MoTa$_6$ (#139), at 6 GPa
functional: OFR2
density of states N(E) averaged over approximately E$_F$ ± 0.2 eV: 1.140 states/eV per atom